{"compound": "RbTlO", "space_group": "C2/m", "method": "DFT-HSE06", "computed minimum direct band gap [eV]": 2.55, "bandgap calculated with spin–orbit coupling (SOC) [eV]": 1.97}
{"compound": "chalcopyrite AgAlSe2", "space_group": "I-42d", "method": "DFT-r2SCAN", "r2SCAN electronic dielectric constant": 6.08}
{"compound": "tetragonal Cu3SbTe4", "space_group": "#121", "method": "r²SCAN+rVV10", "volume [Å^3/atom]": 27}
{"compound": "monoclinic Cu2HgGeTe3S", "space_group": "#8", "method": "DFT-HSE06", "computed energy gap [eV]": 0.5}
{"compound": "tetragonal HgCdTe2", "space_group": "#122", "method": "DFT-r2SCAN", "net magnetization [Bohr magnetons per atom]": 0.0}
{"compound": "La3InO6", "space_group": "Cmc21", "system": "interstitial Fe", "method": "the study of a defect (r²SCAN, against HSE06's band edges)", "ΔH_f of the defect at E_F = E_VBM + E_g/2 in its most favorable growth limit [eV]": 0.86, "midgap interstitial formation energy E_form relative to the elemental phase [eV]": 0.86}
{"compound": "AgMg2InSe4", "space_group": "Pmn21", "method": "DFT-HSE06", "computed minimum direct band gap [eV]": 2.26}
{"compound": "hexagonal CaZnSn", "space_group": "#186", "method": "DFT-r2SCAN", "density [g/cm3]": 5.26, "formation energy ΔE_cp relative to the most competing phases [meV atom⁻¹]": -56, "cohesive energy [eV atom⁻¹]": 2.85, "DOS at the Fermi level [per eV per atom]": 0.08}
{"compound": "monoclinic Mn5Si3O12", "space_group": "#15", "method": "DFT-HSE06", "computed energy gap [eV]": 2.8}
{"compound": "trigonal Nd2O2Se", "space_group": "#164", "method": "optB86b-vdW", "density [g/cm3]": 6.84, "formation energy ΔE_cp relative to the most competing phases [meV atom⁻¹]": -115}
{"compound": "monoclinic Li3CuFe2O6", "space_group": "#12", "method": "DFT-r2SCAN", "maximum local magnetic moment [Bohr magnetons]": 3.88, "saturation magnetisation μ_0M_s [T]": 0.00, "energy advantage of parallel spin alignment over the best alternative arrangement [meV per magnetic atom]": -23}
{"compound": "tetragonal Sc2Ni3P4", "space_group": "#115", "system": "(102) surface, no spin", "method": "DFT-r2SCAN", "surface energy [J/m^2]": 1.4}